DFT results

According to r2SCAN, iridium(III) selenide [R-3c, no. 167] has an electrons per atom (filled shells, Ir 5d) of 7.7, a band centre from the valence band top (filled shells, Ir 5d) of -2.90 eV, an electrons per atom (filled shells, Se 4p) of 4.3 and a band centre from the valence band top (filled shells, Se 4p) of -4.35 eV.

According to r2SCAN, CaYAl$_{3}$O$_{7}$ [P2$_{1}$, no. 4] has an electrons per atom (filled shells, Y 4d) of 1.1, a band centre from the valence band top (filled shells, Y 4d) of -2.15 eV, an electrons per atom (filled shells, Al 3p) of 0.7, a band centre from the valence band top (filled shells, Al 3p) of -2.92 eV, an electrons per atom (filled shells, O 2p) of 5.2 and a band centre from the valence band top (filled shells, O 2p) of -1.84 eV.

According to r2SCAN, Ba$_{3}$CaCu [Pm-3m, no. 221] has an electrons per atom (filled shells, Ba 5p) of 6.0, a band centre from the Fermi level (filled shells, Ba 5p) of -14.62 eV, an electrons per atom (filled shells, Cu 3d) of 9.9 and a band centre from the Fermi level (filled shells, Cu 3d) of -3.26 eV.

At the r2SCAN level, Ba$_{2}$Mg$_{6}$PdZn [Fm-3m, no. 225] shows an electrons per atom (filled shells, Ba 5p) of 6.0, a band centre from the Fermi level (filled shells, Ba 5p) of -14.18 eV, an electrons per atom (filled shells, Pd 4d) of 9.8, a band centre from the Fermi level (filled shells, Pd 4d) of -3.46 eV, an electrons per atom (filled shells, Zn 3d) of 10 and a band centre from the Fermi level (filled shells, Zn 3d) of -7.50 eV.

At the r2SCAN level, SrAg$_{2}$P$_{2}$ [I4/mmm, no. 139] shows an electrons per atom (filled shells, Ag 4d) of 9.8, a band centre from the Fermi level (filled shells, Ag 4d) of -5.62 eV, an electrons per atom (filled shells, P 3p) of 4.2 and a band centre from the Fermi level (filled shells, P 3p) of -4.13 eV.

At the r2SCAN level, ScRuGa [P-62m, no. 189] shows an electrons per atom (filled shells, Ga 4p) of 2.1 and a band centre from the Fermi level (filled shells, Ga 4p) of -2.99 eV.

According to r2SCAN, Ag$_{3}$In$_{2}$(PO$_{4}$)$_{3}$ [C2/c, no. 15] has an electrons per atom (filled shells, P 3p) of 1.1, a band centre from the valence band top (filled shells, P 3p) of -6.39 eV, an electrons per atom (filled shells, O 2p) of 5.0 and a band centre from the valence band top (filled shells, O 2p) of -4.23 eV.

According to r2SCAN, KZr2F8 [C2/m] has an electrons per atom (filled shells, K 3p) of 6.0, a band centre from the Fermi level (filled shells, K 3p) of -15.03 eV, an electrons per atom (filled shells, Zr 4d) of 1.7, a band centre from the Fermi level (filled shells, Zr 4d) of -7.07 eV, an electrons per atom (filled shells, F 2p) of 5.6 and a band centre from the Fermi level (filled shells, F 2p) of -7.98 eV.

According to r2SCAN+rVV10, Fr$_{3}$ScO$_{3}$ [C2/m, no. 12] has an electrons per atom (filled shells, Sc 3d) of 1.4, a band centre from the valence band top (filled shells, Sc 3d) of -1.14 eV, an electrons per atom (filled shells, O 2p) of 5.2 and a band centre from the valence band top (filled shells, O 2p) of -0.76 eV.

According to r2SCAN, bismuth oxide fluoride [P2$_{1}$/c, no. 14] has an electrons per atom (filled shells, F 2p) of 5.7 and a band centre from the valence band top (filled shells, F 2p) of -3.45 eV.

According to r2SCAN+U, Sr$_{2}$YNi$_{2}$GaO$_{7}$ [Ima2, no. 46] has an electrons per atom (filled shells, Ga 4p) of 0.8, a band centre from the valence band top (filled shells, Ga 4p) of -4.53 eV, an electrons per atom (filled shells, O 2p) of 5.2 and a band centre from the valence band top (filled shells, O 2p) of -3.10 eV.

At the r2SCAN level, Sr$_{2}$MgSbO$_{6}$ [Fm-3m, no. 225] shows an electrons per atom (filled shells, Sb 5s) of 0.6, a band centre from the Fermi level (filled shells, Sb 5s) of -7.40 eV, an electrons per atom (filled shells, Sb 5p) of 1.0, a band centre from the Fermi level (filled shells, Sb 5p) of -4.23 eV, an electrons per atom (filled shells, O 2p) of 5.2 and a band centre from the Fermi level (filled shells, O 2p) of -1.86 eV.

According to r2SCAN, Y$_{4}$Ti$_{3}$GeO$_{14}$ [R-3m, no. 166] has an electrons per atom (filled shells, Ge 4p) of 0.9, a band centre from the valence band top (filled shells, Ge 4p) of -4.27 eV, an electrons per atom (filled shells, O 2p) of 4.9 and a band centre from the valence band top (filled shells, O 2p) of -2.30 eV.

At the r2SCAN level, Ti$_{2}$MoSn [Cmcm, no. 63] shows an electrons per atom (filled shells, Ti 3d) of 2.9, a band centre from the Fermi level (filled shells, Ti 3d) of -1.70 eV, an electrons per atom (filled shells, Mo 4d) of 5.5, a band centre from the Fermi level (filled shells, Mo 4d) of -1.91 eV, an electrons per atom (filled shells, Sn 5s) of 1.3 and a band centre from the Fermi level (filled shells, Sn 5s) of -8.43 eV.

At the r2SCAN level, Ba$_{2}$InGe [Amm2, no. 38] shows an electrons per atom (filled shells, Ba 5p) of 6.0, a band centre from the Fermi level (filled shells, Ba 5p) of -14.09 eV, an electrons per atom (filled shells, In 5s) of 1.5, a band centre from the Fermi level (filled shells, In 5s) of -5.12 eV, an electrons per atom (filled shells, In 5p) of 2.7 and a band centre from the Fermi level (filled shells, In 5p) of -1.68 eV.

According to r2SCAN, Sc2InIrO8 [Cmmm] has an electrons per atom (filled shells, Sc 3d) of 1.1, a band centre from the Fermi level (filled shells, Sc 3d) of -3.01 eV, an electrons per atom (filled shells, In 5s) of 0.5, a band centre from the Fermi level (filled shells, In 5s) of -5.04 eV, an electrons per atom (filled shells, In 5p) of 0.6 and a band centre from the Fermi level (filled shells, In 5p) of -3.64 eV.

At the r2SCAN level, Ca$_{3}$Zn$_{4}$Ga$_{2}$ [C2/m, no. 12] shows an electrons per atom (filled shells, Zn 3d) of 10, a band centre from the Fermi level (filled shells, Zn 3d) of -7.29 eV, an electrons per atom (filled shells, Ga 4s) of 1.6, a band centre from the Fermi level (filled shells, Ga 4s) of -6.10 eV, an electrons per atom (filled shells, Ga 4p) of 3.6 and a band centre from the Fermi level (filled shells, Ga 4p) of -1.77 eV.

At the r2SCAN level, Ti$_{4}$Ta$_{2}$WMo$_{2}$ [P-1, no. 2] shows an electrons per atom (filled shells, Mo 4d) of 5.5 and a band centre from the Fermi level (filled shells, Mo 4d) of -1.87 eV.

At the r2SCAN level, Ag$_{7}$Te$_{2}$S$_{2}$ [C2/m, no. 12] shows an electrons per atom (filled shells, Ag 4d) of 9.8, a band centre from the Fermi level (filled shells, Ag 4d) of -4.08 eV, an electrons per atom (filled shells, Te 5s) of 1.9, a band centre from the Fermi level (filled shells, Te 5s) of -11.43 eV, an electrons per atom (filled shells, Te 5p) of 4.7 and a band centre from the Fermi level (filled shells, Te 5p) of -2.82 eV.

According to r2SCAN, LaC [C2/m, no. 12] has an electrons per atom (filled shells, La 5d) of 2.1, a band centre from the Fermi level (filled shells, La 5d) of -2.20 eV, an electrons per atom (filled shells, La 4f) of 0.2, a band centre from the Fermi level (filled shells, La 4f) of -1.83 eV, an electrons per atom (filled shells, C 2p) of 3.0 and a band centre from the Fermi level (filled shells, C 2p) of -3.90 eV.

According to r2SCAN, ScPt2Sn [Pmmn] has an electrons per atom (filled shells, Sn 5p) of 2.9 and a band centre from the Fermi level (filled shells, Sn 5p) of -4.17 eV.

At the r2SCAN level, Tl$_{3}$Cr$_{2}$HfS$_{6}$ [C2/m, no. 12] shows an electrons per atom (filled shells, S 3p) of 4.7 and a band centre from the Fermi level (filled shells, S 3p) of -3.62 eV.

According to r2SCAN+rVV10, Tl$_{3}$Mg$_{2}$Cl$_{7}$ [Cmmm, no. 65] has an electrons per atom (filled shells, Tl 6s) of 1.9, a band centre from the valence band top (filled shells, Tl 6s) of -2.97 eV, an electrons per atom (filled shells, Tl 6p) of 0.7, an electrons per atom (filled shells, Cl 3p) of 5.6 and a band centre from the valence band top (filled shells, Cl 3p) of -1.69 eV.

According to r2SCAN, Ag$_{2}$ScTi$_{2}$S$_{6}$ [P-31m, no. 162] has an electrons per atom (filled shells, Ag 4d) of 9.8, a band centre from the Fermi level (filled shells, Ag 4d) of -4.27 eV, an electrons per atom (filled shells, Sc 3d) of 1.7, an electrons per atom (filled shells, Ti 3d) of 2.6, a band centre from the Fermi level (filled shells, Ti 3d) of -3.58 eV and an electrons per atom (filled shells, S 3p) of 4.8.

According to r2SCAN, SrCu$_{2}$Zn$_{10}$ [Fmmm, no. 69] has an electrons per atom (filled shells, Cu 3d) of 9.8, a band centre from the Fermi level (filled shells, Cu 3d) of -3.31 eV, an electrons per atom (filled shells, Zn 3d) of 10 and a band centre from the Fermi level (filled shells, Zn 3d) of -7.61 eV.

According to r2SCAN, TiTa5Nb4 [C2/m] has an electrons per atom (filled shells, Ti 3d) of 2.8, a band centre from the Fermi level (filled shells, Ti 3d) of -1.27 eV, an electrons per atom (filled shells, Ta 5d) of 4.0, a band centre from the Fermi level (filled shells, Ta 5d) of -1.67 eV, an electrons per atom (filled shells, Nb 4d) of 4.3 and a band centre from the Fermi level (filled shells, Nb 4d) of -1.66 eV.

At the r2SCAN level, Nb$_{2}$Pd$_{8}$Ge [Immm, no. 71] shows an electrons per atom (filled shells, Ge 4p) of 2.8 and a band centre from the Fermi level (filled shells, Ge 4p) of -4.41 eV.

At the r2SCAN+U+rVV10 level, FeSb$_{2}$O$_{3}$Br$_{2}$ [P-1, no. 2] shows an electrons per atom (filled shells, O 2p) of 5.1, a band centre from the valence band top (filled shells, O 2p) of -4.23 eV, an electrons per atom (filled shells, Br 4p) of 5.5 and a band centre from the valence band top (filled shells, Br 4p) of -2.24 eV.

At the r2SCAN level, Ga5Al [I4/mcm] shows an electrons per atom (filled shells, Ga 4s) of 1.2, a band centre from the Fermi level (filled shells, Ga 4s) of -5.45 eV, an electrons per atom (filled shells, Ga 4p) of 1.8, a band centre from the Fermi level (filled shells, Ga 4p) of -4.08 eV, an electrons per atom (filled shells, Al 3p) of 2.0 and a band centre from the Fermi level (filled shells, Al 3p) of -4.95 eV.

According to r2SCAN, YZrAu$_{2}$ [Amm2, no. 38] has an electrons per atom (filled shells, Y 4d) of 2.2, a band centre from the Fermi level (filled shells, Y 4d) of -2.75 eV, an electrons per atom (filled shells, Zr 4d) of 3.0, a band centre from the Fermi level (filled shells, Zr 4d) of -2.15 eV, an electrons per atom (filled shells, Au 5d) of 9.5 and a band centre from the Fermi level (filled shells, Au 5d) of -5.45 eV.

At the r2SCAN+rVV10 level, Sr3La4Te8 [C2/m] shows an electrons per atom (filled shells, La 5d) of 2.0, an electrons per atom (filled shells, La 4f) of 0.2, a band centre from the Fermi level (filled shells, La 4f) of -2.65 eV, an electrons per atom (filled shells, Te 5s) of 1.7, a band centre from the Fermi level (filled shells, Te 5s) of -11.74 eV and an electrons per atom (filled shells, Te 5p) of 4.8.

At the r2SCAN level, La2MnAl3 [R-3m] shows an electrons per atom (filled shells, Al 3p) of 2.2 and a band centre from the Fermi level (filled shells, Al 3p) of -2.46 eV.